First-principles data

crystal & symmetry & case & theory & remark & result \\
\hline
BTaO4 & F-43m & - & AM05 & doubtful & m$_e$* 6.13 m_e \\
KHBr$_2$ & C2/c, no. 15 & - & DD-RSH-CAM & - & theoretical direct band gap 7.907 eV \\
Li$_6$BiSb & Pmmn, no. 59 & (2,2) superlattice & PET-MAD-S 1.6 (machine-learned potential) & - & enthalpy of formation -0.7 eV per atom \\
Ca$_2$MgTe$_3$ & Cc, no. 9 & - & HSE & - & theoretical bandgap 3.6 eV \\